Calculated properties

SiO2 [P61] by DFT (r2SCAN) → net magnetic moment μ 0.00 μB/atom
Ta4Ni3B2 [P-62m] by DFT (r2SCAN) (remark: the magnetic order is undecided) → net magnetic moment μ 0.06 μB/atom
Nb2IrBe2 [Immm] by DFT-PBEsol → net magnetic moment μ 0.00 μB/atom
Sr7Sn3O2 [Cmmm] by DFT (r2SCAN) → net magnetic moment μ 0.00 μB/atom
Ti2Ta5V2Ge3C6 [P6_3/mmc] by DFT (r2SCAN) → net magnetic moment μ 0.00 μB/atom
Mg2NiO4 [P4_122] by DFT (r2SCAN) → net magnetic moment μ 0.00 μB/atom
Pt3InSn [R-3m] by DFT (r2SCAN) → net magnetic moment μ 0.00 μB/atom
Ta7Pb2C6 [P-3m1] by DFT (r2SCAN) → net magnetic moment μ 0.00 μB/atom
Y3NiRh2Al3 [P-62m] by DFT-PBEsol → net magnetic moment μ 0.00 μB/atom
Zr9O10 [C2] by DFT (r2SCAN) → net magnetic moment μ 0.00 μB/atom
Ir2HfIn [I4/mmm] by DFT (r2SCAN) → net magnetic moment μ 0.00 μB/atom
W2NiC3 [R3m] by DFT (r2SCAN) → net magnetic moment μ 0.00 μB/atom
Hf6NiAlSb [P-6] by DFT (r2SCAN) → net magnetic moment μ 0.00 μB/atom
Zr2CuAl8 [P4/mmm] by DFT-PBEsol → net magnetic moment μ 0.00 μB/atom
Ti8VReOs2B12 [P2/m] by DFT-PBEsol → net magnetic moment μ 0.00 μB/atom
V2ReC [P6_3/mmc] by DFT (r2SCAN) → net magnetic moment μ 0.00 μB/atom
double perovskite NaCa2IO6 by DFT (r2SCAN) → net magnetic moment μ 0.00 μB/atom
PbYTaO6 [P2_1/c] by DFT (r2SCAN) → net magnetic moment μ 0.00 μB/atom
HfTiC2 [R-3m] by DFT (r2SCAN) → net magnetic moment μ 0.00 μB/atom
HfTa5Ni6Al6 [Cm] by DFT (r2SCAN) (remark: the magnetic order is undecided) → net magnetic moment μ 0.16 μB/atom
W7ReC8 [P-6m2] by DFT (r2SCAN) → net magnetic moment μ 0.00 μB/atom
Sc6Mg2N [Fm-3m] by DFT (r2SCAN) → net magnetic moment μ 0.00 μB/atom
CdO [Fm-3m] by DFT-PBEsol → net magnetic moment μ 0.00 μB/atom
Cd5OS4 [P-4m2] by r²SCAN+rVV10 → net magnetic moment μ 0.00 μB/atom
NiZnAs [F-43m] by DFT-PBEsol → net magnetic moment μ 0.00 μB/atom
LaYScAlO6 [P4_2/n] by DFT (r2SCAN) → net magnetic moment μ 0.00 μB/atom
HfZr2O3 [P-62c] by DFT (r2SCAN) → net magnetic moment μ 0.00 μB/atom
KLaO2 [R-3m] by DFT (r2SCAN) → net magnetic moment μ 0.00 μB/atom
Ca2CdZnZr2Ti2O12 [P4_2] by DFT (r2SCAN) → net magnetic moment μ 0.00 μB/atom
hexagonal Ti5Si3 by DFT (r2SCAN) → net magnetic moment μ 0.00 μB/atom
Ga4Ti5O16 [C2/m] by DFT (r2SCAN) → net magnetic moment μ 0.00 μB/atom
SrZnO2 [Pnma] by DFT (r2SCAN) → net magnetic moment μ 0.00 μB/atom